First-principles data

[rev-vdW-DF2] amorphous SiO2 with 4.1 OH per nm², band of the bend of SiH bonded to two Cl and O (mixed with the skeletal bend at SiH bonded to two Cl and O; the higher in wavenumber of 2 such; one mode per cell) at the reacting site before the step O-SiHCl2* + H2O → O-SiHCl(OH)* + HCl (earlier: SiHCl3 binds at O-H and loses Cl as HCl), 1.5 nm² cell (remark: not checked against measurements; one small patch, and a learned potential made the glass): infrared band strength per cell for out-of-plane polarisation = 7.5 km/mol
[PBEsol] bare buckled-dimer Si(100)-p(2×2) surface, band of the symmetric C-H stretch of CH2 bonded to C and N (the lower in wavenumber of 2 such; one mode per cell) at the reacting site after the step Hf(NEtMe)4 → Hf(NEtMe)3* + NEtMe*, in-plane cell area of 1.2 nm² (remark: not checked against measurements; the product may have lower forms): infrared band strength per cell for out-of-plane polarisation = 1.5 km/mol
[PBEsol] β-Si3N4(0001) with 6.0 NH2 and 6.0 NH per nm², band of the bend of CH bonded to two C and Hf (the 4th highest in wavenumber of 5 such; 5 modes per cell) at the reacting site after the step N-H* + Hf(MeCp)2Me(OMe) → N-Hf(MeCp)2(OMe)* + CH4, 1.5 nm² cell (remark: not checked against measurements; the product may have lower forms): infrared band strength per cell for out-of-plane polarisation = 26 km/mol
[PBEsol] Ge(100)-(2×1), with one H on each dimer atom, band of the rock of CH3 bonded to Si (mixed with the antisymmetric Si-C stretch of CH3 bonded to Si; the 3rd highest in wavenumber of 3 such; 3 modes per cell) at the reacting site after the step Ge-H* + SiMe3(NMe2) → Ge-SiMe3* + HNMe2, 1.3 nm² cell (remark: not checked against measurements; the product may have lower forms): infrared band strength per cell for out-of-plane polarisation = 0.2 km/mol
[rev-vdW-DF2] H-passivated 4H-SiC(0001) with one H per top-layer Si atom, band of the bend of SiH bonded to three C (8 modes per cell) at the reacting site after the step Si-H* + MoO2Cl2 → Si-MoO2Cl* + HCl, in-plane cell area of 1.0 nm² (remark: not checked against measurements; the product may have lower forms; less sure, as it couples to atoms that were held): infrared band strength per cell for out-of-plane polarisation = 0.5 km/mol
[PBEsol] hydroxylated monoclinic HfO2(-111) slab carrying 2.3 bridging and 2.3 terminal OH groups per square nanometer, band of the O-H stretch of OH bonded to two Hf (the lower in wavenumber of 2 such; one mode per cell) at the reacting site after the step O-HfCl3* + H2O → O-HfCl2(OH)* + HCl (earlier: HfCl4 binds at O-H and loses Cl as HCl), in-plane cell area of 1.3 nm² (remark: not checked against measurements; the product may have lower forms; rough, from few k-points): per-cell infrared absorption intensity summed over x and y in the surface plane = 140 km/mol
[r²SCAN+rVV10] surface-hydroxylated α-Al2O3(0001) with bridge-bonded OH at an areal density of 15.3 nm⁻², band of the O-H stretch of OH bonded to two Al (the higher in wavenumber of 2 such; 2 modes per cell) at the reacting site before the step O-H* + Hf(OMe)4 → O-Hf(OMe)3* + MeOH, in-plane cell area of 1.4 nm² (remark: not checked against measurements): infrared band strength per cell for out-of-plane polarisation = 25 km/mol
[r²SCAN+rVV10] bare AlN(10-10), band of the rock of CH3 bonded to N (the 3rd highest in wavenumber of 4 such; one mode per cell) at the reacting site after the step SiMe3(NMe2) → SiMe3* + NMe2*, 0.9 nm² cell (remark: not checked against measurements; the product may have lower forms): infrared band strength per cell for out-of-plane polarisation = 0.0 km/mol